Calculated properties

Within r2SCAN, SrCo₂In₅ (Immm) is found to have a d ln M/d ln V of 0.98 and a bulk modulus (K) of 56.2 GPa.
Within r2SCAN+rVV10, Ta₂Te₃Se (P-6m2) is found to have a d ln M/d ln V of 1.11 and a bulk modulus (K) of 33.7 GPa.
Within r2SCAN, CeCu₂Ge₂ (I4/mmm) is found to have a d ln M/d ln V of 0.78 and a bulk modulus (K) of 101 GPa.
Within r2SCAN, Nb6AlSb (Pm-3) is found to have a d ln M/d ln V of 1.25 and a bulk modulus (K) of 172 GPa.
ZnCrN₂ (Pna2₁) was studied in r2SCAN, where its d ln M/d ln V equals 0.49 and its bulk modulus (K) equals 182 GPa.
Within r2SCAN, Ag₄AuF₅ (Immm) is found to have a d ln M/d ln V of -1.14 and a bulk modulus (K) of 54.0 GPa.
Within r2SCAN, Sc₅Bi₃ (Pnma) is found to have a d ln M/d ln V of 3.51 and a bulk modulus (K) of 68.5 GPa.
Within r2SCAN, MnPa₄O₁₀ (I4/m) is found to have a d ln M/d ln V of 0.34 and a bulk modulus (K) of 196 GPa.
Within r2SCAN, Co4IrS8 (C2/m) is found to have a d ln M/d ln V of 0.49 and a bulk modulus (K) of 96.5 GPa.
Within r2SCAN, Ni₈Pt (I4/mmm) is found to have a d ln M/d ln V of 0.54 and a bulk modulus (K) of 225 GPa.
Tb₃NiGe₂ (Pnma) was studied in r2SCAN (remark: 4f moments left out), where its d ln M/d ln V equals 0.20 and its bulk modulus (K) equals 80.3 GPa.
EuGa₄ (I4/mmm) was studied in r2SCAN, where its d ln M/d ln V equals 0.00 and its bulk modulus (K) equals 61.9 GPa.
Within r2SCAN+rVV10, MnSnSe₄ (P2/m) is found to have a d ln M/d ln V of 0.37 and a bulk modulus (K) of 26.1 GPa.
Within r2SCAN, Ti3VIn2N2 (P3m1) is found to have a d ln M/d ln V of 3.02 and a bulk modulus (K) of 150 GPa.
Within r2SCAN, NiRh₄Ge₂ (R-3m) is found to have a d ln M/d ln V of 1.95 and a bulk modulus (K) of 207 GPa.
NiCo₅Se₈ (F-43m) was studied in r2SCAN, where its d ln M/d ln V equals 3.39 and its bulk modulus (K) equals 90.2 GPa.